Computed values

Within hybrid DFT (HSE06), Sc-Nb co-doped m-HfO₂ (P21/c), 3.12 cat% Sc and 3.12 cat% Nb (stress-free, one quasi-random Hf30ScNbO64 cell) (remark: not checked against measurements) is found to have a theoretical E_gap (counting any defect levels) of 4.59 eV. Within DFT (r2SCAN), N occupying the oxygen site in a-InGaZnO₄ cooled from the melt at 270 K/ps (charge 0, with N bonded to Ga at 1.87 Å, In at 2.10 Å, In at 2.19 Å) (remark: a learned potential made the glass) is found to have a q_Bader of that N of -1.17 e. fcc Cu Σ5 (310)[001] symmetric tilt grain boundary with Ta segregant (substituting for Cu, 4.95 solute atoms per nm²) was studied in LAK + Landauer transport (remark: the same calculation in r2SCAN missed its lab check on pure metals' clean boundaries; may not be converged), where its RA_doped − RA_clean equals 0.577 fΩ m², its areal resistance equals 0.734 fΩ m², its average probability of electron reflection equals 45.6 % and its areal Landauer conductance equals 0.6208 ×10¹⁵ S/m². The reaction Si-H + H2O → Si-OH + H2 of one molecule with one Si-H bond in a-SiCN:H with 21 at.% H (modeled as Si₄₆N₃₂C₂₆H₂₈) (at the bond with the lowest transition state found) was studied in rev-vdW-DF2 on r2SCAN+rVV10 geometries (remark: barely checked against measurements; the glass is a bond-switching model; this glass's gap and easiest reactions may be those of defects; probably about 0.2 eV too low, to judge by coupled cluster on molecules), where its activation barrier ΔE‡ referenced to the molecule's most stable precursor state at the bond equals 1.45 eV. an m-ZrO₂ (001) slab in vacuum (P21/c, 6 cation layers) (with 2 × (O replaced by NH) on each face per 27 Å² cell) was studied in LDA on r2SCAN+rVV10 geometries (remark: not checked against measurements), where its surface formation energy (mean of both faces, relative to the crystal and free NH3 and H2O at 0 K) equals 2.93 J m-2, its E − E_ref (ref.: bulk monoclinic P21/c with isolated NH₃ and H₂O at 0 K) equals 818.3 meV per cation and its E_sub per O replaced by NH (referenced to the clean slab, NH₃ consumed, H₂O formed, negative if favored) equals 0.914 eV. A Ga atom (with a share of the trapped electrons; neighbours O at 1.88, 1.93 and 1.94 Å; nearest metal Ga at 2.47 Å; 2.36 Å from the defect) at interstitial H (charge -1; as a hydroxyl; nearest metals Ga at 2.4 Å, Ga at 2.4 Å, Zn at 2.9 Å, Ga at 2.9 Å and Ga at 3.3 Å) in amorphous GaZnO_x (Ga/Zn = 5/1) was studied in LAK ΔSCF on r2SCAN geometries (remark: not checked against measurements; a learned potential made the glass; metals trap two of the electrons, and in HSE06 such forms are almost never as stable as charge +1; without the cell's charged background, about 0.2 eV higher per unit of positive charge), where its ΔE_B(Ga 2p) with respect to the pristine-film Ga average equals -0.24 eV. Al(CH₃)₂ on the (110) surface of tungsten was studied in rev-vdW-DF2 (remark: some starts fell apart, so it may be short-lived), where its smallest bond length between Al of the adsorbate and W of the surface equals 2.67 angstrom, its smallest bond length between C of the adsorbate and W of the surface equals 2.52 angstrom, its maximum Al–C bond distance in the adsorbate equals 2.06 angstrom and its d_C–H of the adsorbed species equals 1.10 angstrom. Within DFT (r2SCAN), gallium sesquioxide (C2/m) (β-gallia-type structure, axes b < c < a, β = 104°, in compression along [100], other stresses relaxed) is found to have a strain energy at 10% compressive strain of 42.7 meV/atom and a strain energy at 12% compressive strain of 55.3 meV/atom. Within HISS + one-dimensional multiphonon theory with HSE06 coupling, a substitutional lithium impurity at the hafnium site (Li_{Hf}) in baddeleyite-type hafnium(IV) oxide (net spin 0 μB at charge -1 and 1 μB at charge -2, in a metastable form at charge -2) (remark: one charge is never the lowest (negative U); one vibration describes it poorly; the host also self-traps holes; other routes probably dominate; such values missed their lab check badly, and real capture can be far faster) is found to have a σ_p (direct multiphonon, 300 K, q = -2) of 5.8e-24 cm². Within RPBE, iridium-vacancy-assisted migration of iridium-site zinc in fcc iridium (Fm3̄m) (path: the lowest for long-range travel) (remark: the same calculation in PBEsol missed its lab check) is found to have a ΔP_min, lowest principal value of the transition-state elastic dipole tensor less the orientational average of the ground-state one (P > 0 for expansion) of -2.7 eV, an intermediate principal value of the saddle-point elastic dipole tensor relative to the orientation-averaged ground state (positive = expansive) of 3.1 eV and a maximum eigenvalue of the elastic dipole difference P_saddle − ⟨P_gs⟩, with ⟨ ⟩ the average over orientations (positive = expansive) of 14.3 eV. Within HSE06 on r2SCAN geometries, a Zn atom (bonded to 4 O; 3.16 Å from the defect) at an O vacancy holding two H (charge 0; as two H on metals; the missing O was bonded to 3 In; nearest metals In at 2.0 Å, In at 2.4 Å, In at 2.5 Å, In at 2.6 Å and In at 3.1 Å) in amorphous multicomponent oxide with In, Ga and Zn cations in a mole ratio of 5:1:6 (remark: such values missed their lab check; a learned potential made the glass; includes a lasting rearrangement of the glass) is found to have a ⁶⁷Zn quadrupolar coupling constant C_Q of -11.5 MHz. A carbon–nitrogen defect pair (C_{Si}–Nᵢ) in diamond cubic elemental silicon (Fd3̄m) (in its lowest form at each charge) was studied in hybrid DFT (HSE06), where its acceptor ionization energy (−/0) equals 0.98 eV, its pressure coefficient of the (0/-1) charge transition level with respect to the valence band edge equals 32 meV/GPa and its pressure coefficient of the depth of the (0/-1) charge transition level below the conduction band edge equals -50 meV/GPa. a periodic stack of TiO₂ and ZrO₂ (001) layers sharing one rutile lattice (1 and 1 cation planes in turn, stress-free, space group Cmc21, the ideal rutile cell's axes a ≤ b, single domain at 0 K and fixed strain) was studied in DFT-LDA (remark: the same calculation in r2SCAN+rVV10 missed its lab check; the cell is polar, so this may be a frozen ferroelectric's response; undoped rutile TiO2 comes out much too soft), where its mean static relative permittivity equals 42.1, its static permittivity ε_⊥ perpendicular to the layers equals 44.2, its zero-frequency relative permittivity along a equals 41.0, its static dielectric tensor component ε_bb equals 41.0 and its static dielectric constant along c equals 44.2. Within CCSD(T)//ωB97X-D3(BJ), the gas-phase dissociative ionization e⁻ + BMe2(OH2) → BMe2 + H2O⁺ + 2 e⁻ (remark: not checked against measurements) is found to have a thermodynamic threshold energy at 0 K of 12.73 eV. Within DFT (r2SCAN), an In atom (with a share of the trapped electrons; neighbours O at 2.12, 2.17, 2.20 and 2.26 Å; nearest metal In at 3.04 Å; 4.05 Å from the defect) at interstitial H (charge -1; as a hydroxyl; nearest metals In at 2.6 Å, In at 2.7 Å, In at 2.8 Å, In at 2.9 Å and In at 2.9 Å) in amorphous In2O3 (remark: not checked against measurements; a learned potential made the glass; it may ionize in a larger cell; metals trap two of the electrons, and in HSE06 such forms are almost never as stable as charge +1; includes a lasting rearrangement of the glass; without the cell's charged background, about 0.2 eV higher per unit of positive charge; with the core hole its sign may differ) is found to have an initial-state In 1s core-level shift (CLS) from the mean In binding energy in the defect-free film of 0.16 eV and a change in the atom's initial-state In 1s binding energy on introducing the defect of 0.20 eV. An O atom (bonded to 1 Ga and 3 Zn; 2.78 Å from the defect) at an O vacancy holding two H (charge +2; as one H on metal and a hydroxyl; the missing O was bonded to 2 Ga and 1 Zn; nearest metals Ga at 1.7 Å, Ga at 2.1 Å, Zn at 2.2 Å, Zn at 3.3 Å and Zn at 3.5 Å) in amorphous Ga-Zn oxide (Ga:Zn = 1:1) was studied in HSE06 on r2SCAN geometries (remark: such values missed their lab check; a learned potential made the glass), where its oxygen-17 quadrupolar coupling C_Q equals -2.65 MHz. Within ωB97M-V//r2SCAN+rVV10, H₂O on clean diamond(100) with an (2×1) reconstruction of unbuckled dimers (coverage 0.99 per nm², intact) (remark: the same calculation in r2SCAN+rVV10 missed its lab check; at best metastable, as a reacted form is lower in r2SCAN+rVV10) is found to have an adsorption energy (negative if bound) of -0.30 eV. an adlayer of Cp on Si-terminated C49-TiSi2(021) (axes a < c < b) (1.9 nm² cell) was studied in rev-vdW-DF2 (remark: not checked against measurements), where its mean reaction energy per adsorbate for forming the adlayer from CH₄(g) and H₂(g), at 3.7 nm⁻² equals 5.53 eV, its mean reaction energy per adsorbate for forming the adlayer from CH₄(g) and H₂(g), at 4.2 nm⁻² equals 5.61 eV, its mean reaction energy per adsorbate for forming the adlayer from CH₄(g) and H₂(g), at 4.7 nm⁻² equals 5.80 eV and its mean reaction energy per adsorbate for forming the adlayer from CH₄(g) and H₂(g), at 5.3 nm⁻² equals 5.95 eV. the aqueous cleavage of the Si-O bond of Si(OSi(OH)3)(OH)2-OSi(OH)3 (a cluster model of SiO2) by F⁻ (3 further explicit waters, etchant at 1 mol/L, associative path) was studied in LC-ωPBE-D3(BJ)/SMD//B3LYP-D4 (remark: this method missed its lab check), where its overall free-energy barrier ΔG‡ (25 °C, largest climb from the reactants or any earlier minimum) equals 62.9 kJ mol⁻¹ and its base-10 logarithm of the per-bond Eyring rate in s⁻¹ at 25 °C and an etchant concentration of 1 mol L⁻¹ equals 1.8. A C atom (bonded to 3 H and Si; one of 3 alike) of intact adsorbed SiMe3(NMe2) on clean, distorted cubic TaN(100) surface (coverage 0.65 per nm²) was studied in r2SCAN ΔSCF on r2SCAN+rVV10 geometries (remark: its lab check passed, but had no case like this; the thin slab distorts; the surface is metastable, as it has a lower form; the slab is probably too thin, so it may be 0.4 eV off; at best metastable, as a reacted form is lower; the hole is probably overscreened in this small cell), where its C 1s core-level binding energy relative to E_F (calibrated against one experimental peak) equals 285.51 eV. the reaction SiOCH(CH2N(CH3)2)(CH3)* → dmap* + Si* on Ni-terminated δ-Ni2Si(100) (axes b < a < c) (dmap: 1-dimethylamino-2-propoxide) was studied in optB88-vdW//rev-vdW-DF2 (remark: the same calculation in rev-vdW-DF2 missed its lab check; the saddle has no imaginary mode on a rigid slab), where its activation energy (E_a) relative to the adsorbed reactant state equals 0.97 eV. Within rev-vdW-DF2, the band of the O-H stretch of hydrogen-bonded OH bonded to Si (2 modes per cell) at the reacting site before the step Hf-O-H* + HfCl4 → Hf-O-HfCl3* + HCl (earlier: HfCl4 binds at O-H and loses Cl as HCl, then H2O replaces the grafted group's Cl with OH, releasing HCl (three times)) on α-cristobalite SiO2(101) with 4.9 single silanols per nm² (1.6 nm² cell) is found to have a mean internuclear distance r of the bonds taking part in the stretch of 0.995 angstrom. Within r2SCAN-D4//PBE0-D3(BJ), the gas-phase reaction GeMe3(NiPr2) → GeHMe3 + iPrN=CMe2 (remark: not checked against measurements) is found to have a single-step barrier height in enthalpy at 298 K of 271.2 kJ mol⁻¹. Within DFT (PBEsol), polar o-ZrO₂ with 6.25% of the cations replaced by Ti ((001) film at +1% biaxial strain, one quasi-random Zr30Ti2O64 cell, uniform polarization reversal with the polar and spacer layers swapping roles) (remark: the same calculation in r2SCAN+rVV10 missed its lab check; real films switch at far lower fields) is found to have an intrinsic coercive field for forward switching, from the steepest slope of the energy path of 25.3 MV/cm and a homogeneous-switching coercive field from the path's steepest slope, backward of 21.3 MV/cm. Within r2SCAN-D4//rev-vdW-DF2, the sublimation 1/2 Al2(C7H10NO)2(Me)4(s) → AlC9H16NO(g) (C7H10NO has SMILES [O-]N=C1CC2CCC1C2) (molecular crystal, space group C2/c, 2 formula units per primitive cell) (remark: the same calculation in rev-vdW-DF2 missed its lab check on differences between like compounds) is found to have an electronic sublimation energy (no vibrational corrections) of 172.3 kJ mol⁻¹ and a subl. enthalpy (298 K, ΔE_static − 2RT approximation) of 167.3 kJ mol⁻¹. Within vdW-DF2, SiH(NMe2)3 adsorbed on TiN(111), with a full layer of NH in the places of the next N (coverage 1.08 per nm², intact) (remark: not checked against measurements; an idealized termination) is found to have an adsorption energy (negative if bound) of -0.63 eV. gaseous TeEtF (name: ethylfluorotellurium) was studied in ωB97M-V//ωB97X-D3(BJ), where its energy of the optimised cation relative to the vertically ionised molecule equals -0.07 eV and its energy of the optimised anion relative to the vertically formed anion equals -0.72 eV. Within RPBE//rev-vdW-DF2, the elementary step CH₂CO* + O* → CHCO* + OH* on Ni(111) is found to have an E_a relative to separately adsorbed reactants of 1.07 eV. Within optB88-vdW//rev-vdW-DF2, the elementary step Ni(PF₃)₃* → Ni(PF₃)₂* + PF₃* on NiAl(110) with mixed Al/Ni termination (remark: the same calculation in rev-vdW-DF2 missed its lab check; an earlier saddle may be higher) is found to have an activation energy (E_a) relative to the adsorbed reactant state of 0.20 eV. Within B3LYP-D4/C-PCM, the first transition state in the aqueous oxidation of the Si-Ge bond of Si(GeH3)(OH)2-GeH3 (a cluster model of SiGe) by peracetic acid (3 further explicit waters, etchant at 1 mol/L, multistep oxidation; at this point: Si-O forms and 2 H transfers) is found to have an internuclear distance of the scissile Si–Ge bond to the leaving group of 2.409 angstrom, an imaginary frequency magnitude of 278 1/cm, a silicon–oxygen separation along the forming bond of 2.222 angstrom and an angle θ between the incipient bond and the bond to the leaving group (LG) of 78 degrees. MoO(OH)Br₂* dissociation into MoOBr₂* and OH* on Mo(110) was studied in harmonic transition-state theory on optB88-vdW//rev-vdW-DF2 (remark: the same calculation in rev-vdW-DF2 missed its lab check on barriers; further bonds break past the saddle), where its log10 of the forward rate constant in s⁻¹ at 200 °C equals 3.9, its log10 of the forward rate constant in s⁻¹ at 300 °C equals 5.6, its log10 of the forward rate constant in s⁻¹ at 400 °C equals 6.7 and its log10 of the reverse rate constant in s⁻¹ at 300 °C, per site at unit coverages equals 4.8. B2 RuSc (Pm3̄m) (r2SCAN structure) was studied in DFT (r2SCAN), where its G/A (ballistic) across (001) equals 1.03 ×10¹⁵ S/m², its G/A (ballistic) across (110) equals 1.17 ×10¹⁵ S/m² and its G/A (ballistic) across (111) equals 1.22 ×10¹⁵ S/m².